DFT results

According to optB88-vdW//r²SCAN+rVV10, the reaction Ru(tmm)(CO)3 → RuC6H6O2* + CO* (Ru(tmm)(CO)3 = tricarbonyl(trimethylenemethane)ruthenium) at a full inhibitor layer of butanethiol (bound by BuSH → C4H9S* + ½ H2; 5.0 per nm²) on O-precovered Mo(110) (θ = 0.5 ML, threefold hollows, 2×1 structure) (1.82 nm² cell) (remark: not checked against measurements; a structure isn't fully relaxed; from a constrained structure, not a true saddle) has a transition-state energy (relative to the separated reactants) of 3.23 eV, an activation barrier (from the adsorbed state) of 3.96 eV and a shift of the transition-state energy by the inhibitor (inhibited less uninhibited surface, each at its best site) of 3.63 eV.
At the transition-state theory on rev-vdW-DF2//r²SCAN+rVV10 level, the reaction [C2H5O]* + Ru(tmm)(CO)3 → [C2H5O]Ru(tmm)(CO)2* + CO (Ru(tmm)(CO)3 = tricarbonyl(trimethylenemethane)ruthenium) at a full inhibitor layer of ethanol (bound by EtOH + OH* → C2H5O* + H2O; 3.4 per nm²), less one molecule per cell, on amorphous MoO3 with 4.1 OH per nm² (a model of molybdenum's native oxide) (1.46 nm² cell, gas at 10 Pa) (remark: not checked against measurements; from a constrained structure, not a true saddle; one patch of a glass that a learned potential made; with estimated vibrations) shows a log10 of the net rate per site in s⁻¹, ignoring competing reactions (150 °C) of -16.7, a log10 of the net rate per site in s⁻¹, ignoring competing reactions (250 °C) of -13.6 and a log10 of the net rate per site in s⁻¹, ignoring competing reactions (350 °C) of -11.4.
At the transition-state theory on rev-vdW-DF2//r²SCAN+rVV10 (no better than guessing on published processes) level, the initial uptake of SiCl4 with no inhibitor on bare Si0.5Ge0.5(100), with buckled dimers (p(2×2)) versus amorphous SiO2 with 4.1 OH per nm² (precursor at 10 Pa) (remark: this method missed its lab check on sticking probabilities; first steps on ideal surfaces, not a film's selectivity; one patch of a glass that a learned potential made; the limits are for a further step that takes 1 s or no time; the reference surface relaxed to a lower form; the slab has a lower form; this approach missed its lab check on selectivity; uptake on bare SiGe is rough) shows a upper limit of log10 of the uptake rate on bare SiGe over that on SiO2 (600 °C) of 4.2.
According to r²SCAN+rVV10, the reaction Mo(CO)6 → Mo(CO)5* + CO on a-HfO2 with 6.7 F/nm² (1.19 nm² cell) (remark: not checked against measurements; one patch of a glass that a learned potential made; the slab has a lower form) has a reaction energy (from the separated reactants to the adsorbed products) of 0.01 eV, a reaction energy (from the separated reactants to the separated products) of 0.45 eV, a reaction energy (from the separated reactants to the separated products, with the surface annealed) of 0.34 eV and a desorption energy of the gaseous product of 0.44 eV.
At the transition-state theory on r²SCAN+rVV10 level, the reaction O-[C3H9Si]* + HfCl4 → O-HfCl3* + [C3H9Si]Cl at a full inhibitor layer of (dimethylamino)trimethylsilane (bound by SiMe3(NMe2) + H* → SiC3H9* + C2H7N; 2.8 per nm²) on wurtzite CoO(0001) with 5.7 bridging OH per nm² (a model of native cobalt oxide) (1.40 nm² cell, gas at 10 Pa) (remark: not checked against measurements; with estimated vibrations) shows a Arrhenius activation energy of the reaction from the adsorbed state (250 °C) of 1.02 eV, a log10 of the prefactor of the reaction from the adsorbed state in s⁻¹ (250 °C) of 10.1, a log10 of the rate constant of the reaction from the adsorbed state in s⁻¹ (250 °C) of 0.2 and a log10 of the reaction probability per collision (250 °C) of -14.1.
According to optB88-vdW//r²SCAN+rVV10, the reaction O-[C3H9Si]* + Co(iPr-amd)2 → O-Co(iPr-amd)* + [C3H9Si]iPr-amd (Co(iPr-amd)2 = bis(N,N'-diisopropylacetamidinato)cobalt) at a full inhibitor layer of (dimethylamino)trimethylsilane (bound by SiMe3(NMe2) + H* → SiC3H9* + C2H7N; 0.7 per nm²) on methylated amorphous SiO2 as a model for SiOCH, with 2.8 Si–CH3 nm⁻² and 1.4 OH nm⁻² (1.45 nm² cell) (remark: not checked against measurements; one patch of a glass that a learned potential made; the slab may have a lower form) has a transition-state energy (relative to the separated reactants) of 1.15 eV, an activation barrier (from the adsorbed state) of 2.37 eV, a reaction energy (from the separated reactants to the adsorbed products) of 0.14 eV and a reaction energy (from the separated reactants to the separated products) of 1.12 eV.
At the transition-state theory on rev-vdW-DF2//r²SCAN+rVV10 level, the reaction MoCl5 → MoCl4* + Cl* at a full inhibitor layer of 1-hexyne (bound by BuCCH → C6H9* + ½ H2; 5.4 per nm²), less one molecule per cell, on bare W(110) surface (1.48 nm² cell, gas at 10 Pa) (remark: not checked against measurements; an unconfirmed saddle; other bonds change too; the inhibitors move aside, over an unknown barrier; the top may be a constrained point on the way into the layer; with estimated vibrations) shows a log10 of the reverse rate constant in s⁻¹ (400 °C) of 9.3.
According to HSE06-D3(BJ)//r²SCAN+rVV10, the reaction Si-H* + Hf(NEtMe)4 → Si-Hf(NEtMe)3* + HNEtMe (Hf(NEtMe)4 = tetrakis(ethylmethylamido)hafnium) on Si(100)-(2×1), with one OH and one H on each dimer, and every OH on the same side of the row (1.18 nm² cell) (remark: not checked against measurements) has a reaction energy (from the separated reactants to the adsorbed products) of -0.80 eV, a reaction energy (from the separated reactants to the separated products) of -0.42 eV and a desorption energy of the gaseous product of 0.37 eV.